At the HSE12s level, a Pd₆Ge₂S(101̄0) slab [P6̄2m, hexagonal] (thickness t = 6.0 Å) shows an electronic density of states near the Fermi level (within about 0.2 eV) of 0.355 states/eV per atom.
According to rVV10, a sheet of Ag2TcI6 [R-3] (2 layers) (remark: doubtful: the average over energy may be far from the value at the Fermi level itself, and can even change the other way) has an electronic density of states near the Fermi level (within about 0.2 eV) of 1.042 states/eV per atom.
At the TASK level, BaRuIrAs₂ [I4̄m2, tetragonal] shows an electronic density of states near the Fermi level (within about 0.2 eV) of 0.308 states/eV per atom.
According to mBEEF, ZrMnPt₂ [I4/mmm, tetragonal] has an electronic density of states near the Fermi level (within about 0.2 eV) of 0.516 states/eV per atom, an average v_F of 4.451 10⁵ m/s, a near-E_F spin polarization of -35.63 % and a max. atomic spin moment m_s of 4.065 μ_B.